Compound & Symmetry & Functional & Result \\
\hline
La$_2$MgPd$_2$ & P4/mbm & r²SCAN & dip position in the reflection spectrum 430 nm; dip reflectance 42 % \\
CrRuP & P-62m & r²SCAN & theoretical E$_g$ 0.00 eV \\
BaZnAl$_3$ & I4mm & r²SCAN & occupation n_5p per Ba atom 5.9; centroid of the occupied Ba 5p PDOS (E$_F$ = 0) -13.26 eV; occupation n_3d per Zn atom 9.9; centroid of the occupied Zn 3d PDOS (E$_F$ = 0) -7.37 eV; occupation n_3p per Al atom 2.6; centroid of the occupied Al 3p PDOS (E$_F$ = 0) -2.62 eV \\
La$_3$Cu$_2$In$_3$ & C2/m & r²SCAN & reflectivity (450 nm) 51 %; reflectivity (550 nm) 60 %; reflectivity (633 nm) 59 %; reflectivity (650 nm) 59 % \\